Simulation summary

At the HSE06 level, CuC2O4·3H2O in Pcca, #54 shows a computed band gap Eg of 3.9 eV.
At the r²SCAN level, Sc4SbN3 in P63/mmc shows a computed band gap Eg of 0.0 eV.
According to HSE06, CuK2O6Se2 in C2/m, #12 has a computed band gap Eg of 4.0 eV.
According to HSE06, NiPd2F9 in P321 has a computed band gap Eg of 0.7 eV.